crystal  space group  case  method  remark  formation energy relative to that of N's most stable site (extreme Pt-rich limit, where a native defect costs no energy) [eV]  formation energy relative to that of N's most stable site (extreme Al-rich limit, where a native defect costs no energy) [eV]  formation energy relative to that of N's most stable site (chemical potentials midway between their two extremes) [eV]
Pt-Al compound PtAl  P2₁3  nitrogen interstitial defect  r2SCAN meta-GGA  not checked against measurements  0.00  1.09  0.11